First-principles data

## Ta2N (ditantalum nitride) (P-31m, no. 162), calcium diffusion via vacancies, on Ta's site, paired with a vacancy of Ta, rich limits set by the pure elements or spontaneous vacancies, ignoring other compounds
RPBE on r²SCAN geometries results
remark: the same calculation in r2SCAN missed its lab check; diffusion in real samples may be far faster
activation energy for diffusion including vacancy formation in the tantalum-rich limit: 5.70 eV
activation energy for diffusion including vacancy formation in the nitrogen-rich limit: 4.52 eV

## HfC (hafnium carbide) (Fm-3m, no. 225), iridium diffusion via vacancies, on C's site, paired with a vacancy of C, rich limits set by the pure elements or spontaneous vacancies, ignoring other compounds
optB86b-vdW on r²SCAN geometries results
remark: the same calculation in r2SCAN missed its lab check; diffusion in real samples may be far faster
activation energy for diffusion including vacancy formation in the hafnium-rich limit: 2.98 eV
activation energy for diffusion including vacancy formation in the carbon-rich limit: 4.40 eV

## MoSi2 (molybdenum disilicide) (I4/mmm, no. 139), iron diffusion via vacancies, on Mo's site, paired with a vacancy of Mo, rich limits set by the pure elements or spontaneous vacancies, ignoring other compounds
RPBE on r²SCAN geometries results
remark: the same calculation in r2SCAN missed its lab check; may not be converged with the cell's size; an upper bound; diffusion in real samples may be far faster
activation energy for diffusion including vacancy formation in the molybdenum-rich limit: 9.24 eV
activation energy for diffusion including vacancy formation in the silicon-rich limit: 7.85 eV

## AlTa2C (P63/mmc, no. 194), magnesium diffusion via vacancies, on Al's site, paired with a vacancy of Al
r2SCAN results
remark: this method missed its lab check; diffusion in real samples may be far faster
activation energy of diffusion with equilibrium vacancies, referenced to bulk Al: 3.88 eV

## MoP (P-6m2), Os migration by the vacancy mechanism, on P's site, paired with a vacancy of P, rich limits set by the pure elements or spontaneous vacancies, ignoring other compounds
PBEsol on r²SCAN geometries results
remark: the same calculation in r2SCAN missed its lab check; an upper bound; diffusion in real samples may be far faster
activation energy for diffusion including vacancy formation in the molybdenum-rich limit: 2.92 eV
activation energy for diffusion including vacancy formation in the phosphorus-rich limit: 4.44 eV

## MoN (Pnma), Sc migration by the vacancy mechanism, on Mo's site, paired with a vacancy of Mo, axes b < c < a, rich limits set by the pure elements or spontaneous vacancies, ignoring other compounds
r2SCAN results
remark: this method missed its lab check; the perfect host can distort, which makes this less sure; a structure wasn't relaxed in its final electronic state; diffusion in real samples may be far faster
activation energy for diffusion including vacancy formation in the molybdenum-rich limit: 3.56 eV
activation energy for diffusion including vacancy formation in the nitrogen-rich limit: 2.53 eV

## Zr (zirconium) (P63/mmc, no. 194), tin diffusion via vacancies, on Zr's site, paired with a vacancy of Zr
r2SCAN results
remark: this method missed its lab check on differences between solutes
diffusion activation energy at the equilibrium vacancy concentration: 3.13 eV
extrinsic diffusion activation energy (fixed vacancy concentration): 0.84 eV

## Hf (hafnium) (P63/mmc, no. 194), osmium diffusion via vacancies, on Hf's site, paired with a vacancy of Hf
PBEsol on r²SCAN geometries results
remark: the same calculation in r2SCAN missed its lab check on differences between solutes
diffusion activation energy at the equilibrium vacancy concentration: 3.19 eV
extrinsic diffusion activation energy (fixed vacancy concentration): 0.84 eV

## VN (vanadium nitride) (P-6m2, no. 187), nickel diffusion via vacancies, on V's site, paired with a vacancy of V, rich limits set by the pure elements or spontaneous vacancies, ignoring other compounds
r2SCAN results
remark: this method missed its lab check; diffusion in real samples may be far faster
activation energy for diffusion including vacancy formation in the vanadium-rich limit: 6.30 eV
activation energy for diffusion including vacancy formation in the nitrogen-rich limit: 3.59 eV

## RhAl (Pm-3m), Os migration by the vacancy mechanism, on Rh's site, paired with a vacancy of Rh, rich limits set by the pure elements or spontaneous vacancies, ignoring other compounds
optB86b-vdW on r²SCAN geometries results
remark: the same calculation in r2SCAN missed its lab check; diffusion in real samples may be far faster
activation energy for diffusion including vacancy formation in the rhodium-rich limit: 6.19 eV
activation energy for diffusion including vacancy formation in the aluminum-rich limit: 4.46 eV

## W (tungsten) (Pm-3n, no. 223), sodium diffusion via vacancies, on W's site, paired with a vacancy of W
RPBE on r²SCAN geometries results
remark: the same calculation in r2SCAN missed its lab check on differences between solutes
diffusion activation energy at the equilibrium vacancy concentration: 5.68 eV
extrinsic diffusion activation energy (fixed vacancy concentration): 2.21 eV

## Nb4N3 (I4/mmm), Zr migration by the vacancy mechanism, on Nb's site, paired with a vacancy of Nb, rich limits set by the pure elements or spontaneous vacancies, ignoring other compounds
RPBE on r²SCAN geometries results
remark: the same calculation in r2SCAN missed its lab check; diffusion in real samples may be far faster
activation energy for diffusion including vacancy formation in the niobium-rich limit: 5.08 eV
activation energy for diffusion including vacancy formation in the nitrogen-rich limit: 3.71 eV

## ZrC (zirconium carbide) (Fm-3m, no. 225), cobalt diffusion via vacancies, on C's site, paired with a vacancy of C, rich limits set by the pure elements or spontaneous vacancies, ignoring other compounds
RPBE on r²SCAN geometries results
remark: the same calculation in r2SCAN missed its lab check; diffusion in real samples may be far faster
activation energy for diffusion including vacancy formation in the zirconium-rich limit: 1.56 eV
activation energy for diffusion including vacancy formation in the carbon-rich limit: 2.43 eV

## AlOs (Pm-3m, no. 221), zinc diffusion via vacancies, on Os's site, paired with a vacancy of Os, rich limits set by the pure elements or spontaneous vacancies, ignoring other compounds
optB86b-vdW on r²SCAN geometries results
remark: the same calculation in r2SCAN missed its lab check; an upper bound; diffusion in real samples may be far faster
activation energy for diffusion including vacancy formation in the osmium-rich limit: 4.06 eV
activation energy for diffusion including vacancy formation in the aluminum-rich limit: 3.32 eV

## Mo3Si (Pm-3n), Y migration by the vacancy mechanism, on Mo's site, paired with a vacancy of Mo, rich limits set by the pure elements or spontaneous vacancies, ignoring other compounds
optB86b-vdW on r²SCAN geometries results
remark: the same calculation in r2SCAN missed its lab check; diffusion in real samples may be far faster
activation energy for diffusion including vacancy formation in the molybdenum-rich limit: 4.74 eV
activation energy for diffusion including vacancy formation in the silicon-rich limit: 4.33 eV

## TiSi (titanium monosilicide) (Pnma, no. 62), bismuth diffusion via vacancies, on Si's site, paired with a vacancy of Si, axes b < c < a, rich limits set by the pure elements or spontaneous vacancies, ignoring other compounds
r2SCAN results
remark: this method missed its lab check; an upper bound; diffusion in real samples may be far faster
activation energy for diffusion including vacancy formation in the titanium-rich limit: 3.65 eV
activation energy for diffusion including vacancy formation in the silicon-rich limit: 5.26 eV